DFT results

Calculations on neutral interstitial aluminum (Al_i) in AlSb (aluminum antimonide) (32-atom supercell, Sb-rich conditions) with PBEsol yield a formation energy of 2.46 eV.

With vdW-DF, we obtain for a neutral oxygen vacancy defect (VO) (site 1 of 4) in Nb2ZrCaO8 [C2] (24-atom supercell, referenced to the pure elements) (remark: doubtful: it includes the strain energy of another functional's geometry) a formation energy of 5.79 eV.

With PET-OMat-S (machine-learned potential), we obtain for a neutral copper-on-sulfur antisite defect (CuS) (next to 1 Al and 3 Cr) in Cr4AlCuS8 [I-4m2] (28-atom supercell, referenced to the pure elements) a formation energy of 3.80 eV.

Calculations on neutral interstitial hydrogen (H_i) in tetragonal stannous oxide (32-atom supercell at -0.75% equibiaxial strain parallel to (001), O-rich growth conditions) with r2SCAN (remark: doubtful: it includes the strain energy of another functional's geometry) yield a formation energy of 1.72 eV.